DFT results

Crystal, Symmetry, Theory, Remark, Bulk modulus [GPa]
BeCd4STe4, #160, PET-OMAD-S (machine-learned potential), -, 46
SrGeF, #166, HSE06, -, 58
Ta2Nb3Ag, Cmmm, PBEsol, -, 185
MnRh2Cd4, P4/mmm, r²SCAN, -, 103
Ga3Ir4FeLa2, #115, PET-OMat-S (machine-learned potential), not the ground state, 130
Ga2InZnBa, #44, PET-OMAD-S (machine-learned potential), -, 47
Al5Sc3, Cmmm, r²SCAN, -, 85
AlLiSe2, #160, SevenNet-0 (machine-learned potential), -, 32
ZrSiS4, #141, PBEsol, -, 89
Co2NbMg, #225, r²SCAN, -, 159
TaBaO3, #221, WC, -, 197
TaAg5Zn4, P4/mmm, MACE-MPA-0 (machine-learned potential), -, 89